DFT results

At the r2SCAN + spin-orbit coupling level, Mo<sub>4</sub>O<sub>16</sub>Rb<sub>4</sub>Th (space group C2/c, no. 15) shows a valence-band spin splitting of 0.00 meV, an α (VB spin splitting) of 0.00 eV Å, a conduction-electron spin splitting of 0.00 meV and a spin-splitting strength α in the conduction band of 0.00 eV Å.

At the r2SCAN + spin-orbit coupling level, LiO<sub>6</sub>ReSr<sub>2</sub> (space group I4/m, no. 87) shows a valence-band spin splitting of 0.00 meV, an α (VB spin splitting) of 0.00 eV Å, a conduction-electron spin splitting of 0.00 meV and a spin-splitting strength α in the conduction band of 0.00 eV Å.

At the r2SCAN + spin-orbit coupling level, NaTl3Zn2F8 (space group P-3m1) shows a valence-band spin splitting of 0.00 meV, an α (VB spin splitting) of 0.00 eV Å, a conduction-electron spin splitting of 0.00 meV and a spin-splitting strength α in the conduction band of 0.00 eV Å.

According to r2SCAN + spin-orbit coupling, MgO<sub>6</sub>SnTe (space group P-31c, no. 163) has a valence-band spin splitting of 0.00 meV, an α (VB spin splitting) of 0.00 eV Å, a conduction-electron spin splitting of 0.00 meV and a spin-splitting strength α in the conduction band of 0.00 eV Å.

According to r2SCAN + spin-orbit coupling, AuLi<sub>5</sub>O<sub>4</sub> (space group C2/m, no. 12) has a valence-band spin splitting of 0.00 meV, an α (VB spin splitting) of 0.00 eV Å, a conduction-electron spin splitting of 0.00 meV and a spin-splitting strength α in the conduction band of 0.00 eV Å.

According to r2SCAN + spin-orbit coupling, HfGeSe4 (space group Cmc21) has a valence-band spin splitting of 0.00 meV, an α (VB spin splitting) of 0.07 eV Å, a conduction-electron spin splitting of 6 meV and a spin-splitting strength α in the conduction band of 0.17 eV Å.

According to r2SCAN + spin-orbit coupling, O<sub>5</sub>TaTe (space group P1, no. 1) has a valence-band spin splitting of 33 meV and a conduction-electron spin splitting of 120 meV.

At the r2SCAN + spin-orbit coupling level, NbO<sub>6</sub>RbW (space group Imma, no. 74) shows a valence-band spin splitting of 0.00 meV, an α (VB spin splitting) of 0.00 eV Å, a conduction-electron spin splitting of 0.00 meV and a spin-splitting strength α in the conduction band of 0.00 eV Å.

At the r2SCAN + spin-orbit coupling level, AuS<sub>2</sub>Y (space group Pnma, no. 62) shows a valence-band spin splitting of 0.00 meV, an α (VB spin splitting) of 0.00 eV Å, a conduction-electron spin splitting of 0.00 meV and a spin-splitting strength α in the conduction band of 0.00 eV Å.

According to r2SCAN + spin-orbit coupling, F<sub>6</sub>K<sub>2</sub>Th (space group Immm, no. 71) has a valence-band spin splitting of 0.00 meV, an α (VB spin splitting) of 0.00 eV Å, a conduction-electron spin splitting of 0.00 meV and a spin-splitting strength α in the conduction band of 0.00 eV Å.

According to r2SCAN + spin-orbit coupling, O<sub>8</sub>PtSrV<sub>2</sub> (space group P-3m1, no. 164) has a valence-band spin splitting of 0.00 meV, an α (VB spin splitting) of 0.00 eV Å, a conduction-electron spin splitting of 0.00 meV and a spin-splitting strength α in the conduction band of 0.00 eV Å.

According to r2SCAN + spin-orbit coupling, CsH<sub>3</sub>MgN<sub>2</sub> (space group Pnma, no. 62) has a valence-band spin splitting of 0.00 meV, an α (VB spin splitting) of 0.00 eV Å, a conduction-electron spin splitting of 0.00 meV and a spin-splitting strength α in the conduction band of 0.00 eV Å.